Simulation summary

Task: estimate the RPBE + defect scattering theory result for Ni on the Al site (NiAl) in Al<sub>3</sub>Zr (I4/mmm) (Al sublattice 4d, Strukturbericht D0_23) (remark: not checked against measurements).
Answer: residual resistivity in the dilute limit (averaged over directions) 18.0 μΩ cm per at.%

Task: estimate the rev-vdW-DF2//r2SCAN+rVV10 result for the reaction ZrH3* + F* → Zr vacancy + ZrH3F(g) at a top Zr atom (originally bonded to already come out onto the surface, 6.4 Å from its site, and has 6 F) on fluorinated m-ZrO<sub>2</sub>(-111) with 18.0 F/nm² (after surface restructuring, in a cell of 1.33 nm²) (remark: not checked against measurements; includes a rearrangement of the surface; the surface has many rebuilt forms, and lower ones may exist; the surface is metastable, as it has a lower form).
Answer: desorption energy of the etch product 3.36 eV

Q: What does BEEF-vdW on rev-vdW-DF2 geometries give for an ordered monolayer of the thiol C12H26S (R-SH → RS* + H*, R = dodecyl, H* on a surface anion) on pristine α-Al<sub>2</sub>O<sub>3</sub>(0001) (packing density 5.11 molecules/nm², 1 per supercell) (remark: this kind of calculation missed its lab check; such changes were mostly too negative)?
A: The change in work function on coating (the step in the vacuum level, with no band bending) is 0.77 eV.

Task: estimate the harmonic transition-state theory on optB88-vdW//rev-vdW-DF2 result for H transfer from adsorbed CH<sub>3</sub>CCH<sub>3</sub> to the Si/Ti-terminated C54-TiSi<sub>2</sub>(131) surface (unit cell with a < b < c) to give CH<sub>3</sub>CCH<sub>2</sub>* and H* (remark: the same calculation in rev-vdW-DF2 missed its lab check on barriers).
Answer: log10 of the forward rate constant in s⁻¹ (200 °C) 8.8, log10 of the forward rate constant in s⁻¹ (300 °C) 9.6, log10 of the forward rate constant in s⁻¹ (400 °C) 10.1 and log10 of the backward rate constant in s⁻¹ (300 °C, per site at unit coverages) 9.1

Task: estimate the ωB97M-V/SMD//B3LYP-D4 result for aqueous-phase Sc–O bond scission by HF + H<sub>3</sub>O⁺ in the Sc<sub>2</sub>O<sub>3</sub> model cluster Sc(OH)<sub>2</sub>(H<sub>2</sub>O)-OSc(OH)<sub>2</sub>(H<sub>2</sub>O) (extra explicit H2O: 3, etchant: 1 mol/L, preassociated, pathway: metal binds incoming ligand first) (remark: this method missed its lab check; the metal has fewer neighbors than in many solids, so may react far more easily than its film; the metal may hold too few waters; ωB97M-V's barriers on metals are below measured ones; forms with a further bridge, which can be much lower, were left out).
Answer: gas-phase electronic part of the Gibbs energy barrier at 25 °C 38.0 kJ/mol, continuum solvation part of the Gibbs energy barrier at 25 °C 16.5 kJ/mol, zero-point part of the Gibbs energy barrier at 25 °C 0.6 kJ/mol, thermal enthalpy part of the Gibbs energy barrier at 25 °C -4.1 kJ/mol and entropic (-TΔS) part of the Gibbs energy barrier at 25 °C 7.5 kJ/mol

Task: estimate the rev-vdW-DF2//r2SCAN+rVV10 result for the ligand transfer F* + Sn(acac)2 → acac* + SnF(acac), which hands acac to a top Zr atom (originally bonded to 5 F and 3 O) on fluorinated monoclinic ZrO2(-111), with 18.0 F per nm² (1.33 nm² cell) (remark: not checked against measurements; the starting site has a lower form; the surface is metastable, as it has a lower form).
Answer: adsorption energy before reaction (negative if bound) -0.58 eV, reaction energy (from the separated reactants to the separated products) -0.58 eV, reaction energy (from the separated reactants to the adsorbed products, before desorption) -1.80 eV and desorption energy of the gaseous product 1.22 eV

Q: What does PBEsol + Boltzmann transport with a constant mean free path give for L12 Zr<sub>3</sub>In (after r2SCAN structural relaxation) (remark: not checked against measurements)?
A: The transverse orbital magnetoresistance Δρ/ρ (averaged over three axes, with field times mean free path at 100 T nm) is 1.6 %, the transverse orbital magnetoresistance Δρ/ρ (averaged over three axes, with field times mean free path at 1000 T nm) is 31 %, the longitudinal orbital magnetoresistance Δρ/ρ (averaged over three axes, with field times mean free path at 100 T nm) is 0.85 % and the longitudinal orbital magnetoresistance Δρ/ρ (averaged over three axes, with field times mean free path at 1000 T nm) is 11 %.

Task: estimate the binary-encounter-Bethe (BEB) theory on Hartree-Fock orbitals with an ωB97M-V threshold result for gaseous GaF3(NCMe) (name: (acetonitrile)trifluorogallium) (remark: not checked against measurements; its ionization threshold is unsure).
Answer: total electron-impact ionization cross section at 15 eV 0.226 Å², total electron-impact ionization cross section at 20 eV 1.69 Å², total electron-impact ionization cross section at 30 eV 5.07 Å², total electron-impact ionization cross section at 50 eV 8.73 Å², total electron-impact ionization cross section at 70 eV 10.2 Å² and total electron-impact ionization cross section at 100 eV 10.8 Å²

Q: What does r2SCAN give for a Zn atom (bonded to 4 O; 3.74 Å from the defect) at an O vacancy holding one H (charge +1; as H on metal; the missing O was bonded to 1 In, 1 Ga and 1 Zn; nearest metals Ga at 1.6 Å, Zn at 2.0 Å, In at 2.4 Å, Zn at 3.5 Å and Zn at 3.7 Å) in amorphous In-Ga-Zn oxide (In:Ga:Zn = 2:1:2) (remark: not checked against measurements; a learned potential made the glass; without the cell's charged background, about 0.2 eV higher per unit of positive charge; with the core hole its sign may differ)?
A: The initial-state Zn 1s binding-energy shift (relative to its element's mean in the defect-free film) is -0.13 eV and the initial-state Zn 1s binding-energy shift (relative to the same atom without the defect) is 0.04 eV.

Task: estimate the r2SCAN result for As on the F site (AsF) in rutile MgF<sub>2</sub> (remark: the spin is unsure).
Answer: unpaired electrons (charge +3) 1, unpaired electrons (charge +2) 0.0, unpaired electrons (charge +1) 1, unpaired electrons (charge 0) 2, unpaired electrons (charge -1) 1 and unpaired electrons (charge -2) 0.0

Task: estimate the HSE06 + Boltzmann transport with a constant mean free path result for YIrSi3 (I4mm) (r2SCAN structure) (remark: the same calculation in r2SCAN missed its lab check).
Answer: apparent carrier density from the size of the mean Hall coefficient at 295 K 6.62 ×10²² cm⁻³ and Hall mobility at 295 K per nm of mean free path 0.447 cm²/(V s)

Task: estimate the harmonic transition-state theory on r2SCAN+rVV10//rev-vdW-DF2 result for the surface step CHCHCO* + O* → CCHCO* + OH* on the (111) face of nickel (remark: the same calculation in rev-vdW-DF2 missed its lab check on barriers).
Answer: log10 of the forward rate constant in s⁻¹ (200 °C, per site at unit coverages) 0.5, log10 of the forward rate constant in s⁻¹ (300 °C, per site at unit coverages) 2.7, log10 of the forward rate constant in s⁻¹ (400 °C, per site at unit coverages) 4.3 and log10 of the backward rate constant in s⁻¹ (300 °C, per site at unit coverages) 4.0

Task: estimate the CCSD(T)//PBE0-D3(BJ) result for the gas-phase reaction Zr(NiPr2)(OMe)3 → ZrH(OMe)3 + iPrN=CMe2 (remark: not checked against measurements; the saddle lies below the separated products).
Answer: activation enthalpy at 298 K (one step) 154.8 kJ/mol

Q: What does r2SCAN+rVV10 give for the reaction Si-N + HF → Si-F + H-N of one molecule with one Si-N bond in Si<sub>3</sub>N<sub>4</sub> with an amorphous structure (post-reaction configuration for one typical 1.75 Å bond, original first shell of the attacked Si: 4 N, of the leaving N: 3 Si at 113° and 123° to the bond) (remark: a learned potential made the glass; other bonds change too; the molecule splits at another bond first; the attacked bond doesn't fully break)?
A: The distance from the attacked Si to the leaving N is 1.92 Å, the distance from the attacked Si to the molecule's F is 1.79 Å, the distance from the molecule's F to the transferred H is 2.40 Å and the distance from the leaving N to the transferred H is 1.04 Å.

Task: estimate the ωB97M-V//ωB97X-D3(BJ) result for the gas-phase ion-pair dissociation e⁻ + GeCl<sub>3</sub>(NiPr<sub>2</sub>) → GeCl<sub>2</sub>(NiPr<sub>2</sub>)⁺ + Cl⁻ + e⁻ (remark: not checked against measurements).
Answer: thermochemical threshold energy at 0 K 7.29 eV

Q: What does ωB97M-V//ωB97X-D3(BJ) give for e + ZrCl(OH)<sub>3</sub> → OH + ZrCl(OH)<sub>2</sub>+ + 2e (dissociative ionization, gas phase) (remark: not checked against measurements)?
A: The thermochemical threshold energy at 0 K is 12.25 eV.

Q: What does ωB97M-V//PBE0-D3(BJ) give for the gas-phase reaction La(OEt)3 → La(OEt)2 + OEt (remark: not checked against measurements)?
A: The bond dissociation enthalpy at 298 K is 448.3 kJ/mol, the Gibbs energy of reaction at 298 K and 1 bar is 400 kJ/mol, the Gibbs energy of reaction at 500 K and 1 bar is 363 kJ/mol and the Gibbs energy of reaction at 700 K and 1 bar is 326 kJ/mol.

Task: estimate the r2SCAN result for H at the coincidence-site interface formed by joining Mo(110) to Ti(0001) (solute coverage 1 atom per 1.05 nm², 15:14 coincidence cell, 0.4° rotation, Ti strained 1.4% and -0.6%) (remark: not checked against measurements; an idealized interface, with no sites tried inside the Ti; the partner has distorted; the host has moments that may be an artifact).
Answer: free-surface segregation energy from an interstitial site in bulk Mo (negative if bound) (solute on the Ti fracture surface) -1.79 eV

Q: What does r2SCAN-D4//ωB97X-D3(BJ) give for the gas-phase dissociation SiFI → SiI + F (remark: not checked against measurements)?
A: The bond dissociation energy at 0 K is 6.05 eV.

Q: What does HSE06 on r2SCAN geometries give for a metal with a share of the trapped electrons at an O vacancy holding one H (charge -1; with two electrons trapped on metals) in amorphous indium-gallium oxide (3:1 In:Ga) (remark: such values missed their lab check, which had only other elements; a learned potential made the glass; most sites may ionize in a larger cell; some sites include a lasting rearrangement of the glass; most sites are probably less stable than at charge +1)?
A: The size of the quadrupole coupling C_Q of ¹¹⁵In (mean over 11 sites where that is In) is 317 MHz, the size of the quadrupole coupling C_Q of ¹¹⁵In (lowest of 11 sites where that is In) is 158 MHz, the size of the quadrupole coupling C_Q of ¹¹⁵In (highest of 11 sites where that is In) is 524 MHz and the scatter (1σ) of the size of the quadrupole coupling C_Q of ¹¹⁵In (over 11 sites where that is In) is 113 MHz.

Task: estimate the DLPNO-CCSD(T)/CBS//B3LYP-D4 plus ωB97M-V/SMD solvation result for water-induced Si–H scission in Si(OH)F<sub>2</sub>-H under aqueous conditions (pure water, 3 explicit water molecules added, via the associative pathway) (remark: this method missed its lab check).
Answer: Gibbs energy of the reactant complex relative to the separated reactants (25 °C) 17.2 kJ/mol, Gibbs energy of the first transition state relative to the separated reactants (Si-O forms, 25 °C) 25.1 kJ/mol, Gibbs energy of the intermediate relative to the separated reactants (adduct, 25 °C) 22.6 kJ/mol, Gibbs energy of the second transition state relative to the separated reactants (Si-H breaks and 3 H transfers, 25 °C) 87.1 kJ/mol and Gibbs energy of the product complex relative to the separated reactants (25 °C) -80.8 kJ/mol

Task: estimate the PBE0-D3(BJ)//ωB97X-D3(BJ) result for the gas-phase dissociative ionization e⁻ + BHCl2 → BHCl + Cl⁺ + 2 e⁻ (remark: not checked against measurements).
Answer: thermochemical threshold energy at 0 K 18.14 eV

Q: What does PBEsol ΔSCF on r2SCAN+rVV10 geometries give for a surface Cu atom (bonded to H and 9 Cu; level with the adsorbate-free surface's top heavy atom; one of 2 alike) beside reacted H2 (split into 2 × H (on Cu)) on pristine Cu(111) (coverage = 1.14/nm2) (remark: other products may be lower)?
A: The core-level Cu 2p3/2 binding energy (from the Fermi level, calibrated to one measured line) is 932.89 eV and the core-level Cu 2p3/2 binding-energy shift (relative to the substrate's own line) is 0.08 eV.

Q: What does r2SCAN give for Mg on Ga's site at the threading screw (c-type) dislocation in GaN (P63mc) (Burgers vector [0001], line along [0001], lowest core structure found, one defect per 10.4 Å of line) (remark: this method missed its lab check in Si)?
A: The binding energy to the dislocation (positive if they attract, Fermi level at mid-gap, charge 0 at the core and -1 in the bulk) is 0.80 eV, the binding energy to the dislocation (positive if they attract, charge 0) is 1.91 eV and the binding energy to the dislocation (positive if they attract, charge -1) is 0.70 eV.

Task: estimate the rev-vdW-DF2 result for gamma-Nb4N3 (I4/mmm).
Answer: highest phonon frequency, without LO-TO splitting 611 cm-1, zero-point energy 0.061 eV/atom and vibrational entropy at 298 K per mole of formula units 149.2 J/(mol K)

Task: estimate the harmonic transition-state theory on RPBE//rev-vdW-DF2 result for CH<sub>3</sub>N(CH<sub>2</sub>)NH<sub>2</sub>* → CH<sub>2</sub>N(CH<sub>2</sub>)NH<sub>2</sub>* + H* on Ir(111).
Answer: log10 of the forward rate constant in s⁻¹ (200 °C) 6.1, log10 of the forward rate constant in s⁻¹ (300 °C) 7.4, log10 of the forward rate constant in s⁻¹ (400 °C) 8.3 and log10 of the backward rate constant in s⁻¹ (300 °C, per site at unit coverages) 5.0

Q: What does transition-state theory on r2SCAN+rVV10 give for the reaction Si-CH3 + HBr → Si-Br + CH4 of one molecule with one Si-CH3 bond in organosilicate glass (SiCOH) with two methyl groups to three Si (modelled as Si27C18O45H54) (at one 1.85 Å bond picked as typical, with the attacked Si bonded to 3 O and 1 C, and the leaving C to 3 H and 1 Si at angles of 108°, 112° and 113° to the bond) (remark: not checked against measurements; the glass is a bond-switching model; may be several orders of magnitude too high; a higher saddle may lie on the way; no tunnelling or back reaction)?
A: The log10 of the rate constant in s⁻¹ (once the molecule is beside the bond, 25 °C) is -17.7 and the log10 of the rate per bond in s⁻¹ (in equilibrium with the gas at 1 bar, 25 °C) is -20.0.

Task: estimate the r2SCAN-D4//PBE0-D3(BJ) result for the gas-phase reaction Al(N(CH3)2)2(Me-amd) → AlH(N(CH3)2)(Me-amd) + CH3NCH2 (Me-amd: N,N'-dimethylacetamidinate) (remark: the same calculation in ωB97M-V missed its lab check on main-group barriers).
Answer: activation enthalpy at 298 K (one step) 194.7 kJ/mol

Task: estimate the ωB97M-V without VV10//ωB97X-D3(BJ) result for gaseous SiMe(OMe)2 (name: dimethoxo(methyl)silicon) (remark: not checked against measurements).
Answer: mean static electronic polarizability 11.7 Å³

Q: What does r2SCAN+rVV10 give for free-standing SnO<sub>2</sub> in the rutile structure (P42/mnm, (101) slab, thickness = 6 cation layers) (adsorbate density 1 NH<sub>3</sub>/27 Å² on each face) (remark: not checked against measurements)?
A: The effective coordination number in cation layer 1 (counted from the surface, mean of both faces) is 5.4, the effective coordination number in cation layer 2 (counted from the surface, mean of both faces) is 6.0 and the effective coordination number in cation layer 3 (counted from the surface, mean of both faces) is 6.0.

Task: estimate the r2SCAN+rVV10 result for wurtzite GaN with Yb on 33.3% of the cation sites (stress-free, one quasi-random Ga32Yb16N48 cell, single domain).
Answer: clamped-ion piezoelectric constant e33 -0.78 C/m², internal-strain part of the piezoelectric constant e33 2.64 C/m² and clamped-ion elastic constant C33 350 GPa

Task: estimate the r2SCAN-D4//PBE0-D3(BJ) result for the gas-phase reaction SbH2(SMe) → SbH2 + SMe (remark: not checked against measurements).
Answer: bond dissociation enthalpy at 298 K 223.9 kJ/mol